Computed values

Crystal & Space group & Case & Functional & Density of states within about 0.2 eV of the Fermi energy [states/eV per atom] \\
\hline
Ag-Cu-Sn compound Ag$_2$CuSn & Pmn2$_1$ & - & GGA-PBEsol & 0.273 \\
Hf$_2$TiC$_2$O & I4/mmm & (110) face, 9.1 Å film & GGA-PBEsol & 0.322 \\